Simulation summary

- SrYAuSe3 (Cmcm): PBEsol m_e* 0.17 m₀
- Cd2MgZn3S2Se4 (P1): r²SCAN ΔE_f -0.95 eV per atom
- tetragonal ZrTiSb (P4/nmm, No. 129): r²SCAN volume per atom 20.5 A^3/atom
- cubic ScPtSn (F4̄3m, No. 216): r²SCAN bulk elastic modulus 119 GPa
- Si4C3Ge (Pmm2), +1% biaxial strain in the (001) plane: r²SCAN density of states within about 0.2 eV of the Fermi energy 0.092 states/eV per atom, average in-plane normal stress (+ tensile, − compressive) 2.982 GPa
- FeNiCu2 (I-4m2): MS-B86bl volume per atom 11.3 A^3/atom
- InAsS (P21/m): PBEsol G_VRH 24.73 GPa, Young's modulus (Voigt–Reuss–Hill average) 65.50 GPa, Poisson's ratio (Voigt–Reuss–Hill average) 0.324, isotropic aggregate V_P 4.064 km/s, transverse sound velocity v_t of the polycrystalline aggregate 2.072 km/s, elastic-constant Debye temperature T_D 249.3 K
- rhombohedral Na₂Li₂BaP₂ (R3̄m, No. 166): PBEsol lowest optical-branch frequency at the BZ center (negative for an imaginary mode) 82.33 1/cm
- trigonal Ti₄ZrS₅Se₅ (P3m1, No. 156): LDA (remark: doubtful: it includes the strain energy of another functional's geometry) ΔE_f -1.31 eV per atom
- Rb2HfF6 (P-3m1): PBEsol calculated electronic band gap 7.24 eV
- BaCa2MgO (P4/mmm), on the lattice of BaSr2MgO: HSE06 (remark: without LO-TO splitting) maximum zone-center phonon frequency (no LO-TO splitting) 217 1/cm
- Y3AuAl3Ge2 (P-62m): PET-MAD-S 1.6 (machine-learned potential) volume per atom 20.2 A^3/atom
- monoclinic Rb₂Li₂SnO₄ (C2/m, No. 12): PBEsol ΔE_f -1.72 eV per atom
- tetragonal Ir₅Ni (P4/mmm, No. 123), +2% biaxial strain in the (110) plane: SevenNet-0 (machine-learned potential) volume per atom 14.0 A^3/atom
- monoclinic HgSb₂Se₂Cl₂ (C2/m, No. 12): PET-OMat-S (machine-learned potential) (remark: doubtful: it relaxed to a cell whose proportions differ from the given one's by over 8%) volume per atom 32.1 A^3/atom
- MnP-type PdSi (Pnma, No. 62), -2.4% biaxial strain in the (100) plane: PBEsol+DMFT calculated electronic band gap 0.00 eV [observed: unstrained PdSi (B31, Pnma): band gap = 0 eV (a metal, no gap)]